formula & case & theory & remark & log10 of the defect diffusivity in cm²/s, charge +1, 100 °C & log10 of the defect diffusivity in cm²/s, charge +1, 200 °C & log10 of the defect diffusivity in cm²/s, charge +1, 300 °C & log10 of the defect diffusivity in cm²/s, charge +1, 400 °C \\
\hline
interstitial hydrogen in amorphous indium gallium zinc oxide (In:Ga:Zn = 3:1:1) & N = 168 atoms, sample 6 & HSE06 (relaxed in HSE06) + transition-state theory with r²SCAN prefactors & a learned potential made the glass; the activation energy is too high, to judge by measurements & -20.1 & -16.3 & -13.8 & -12.0 \\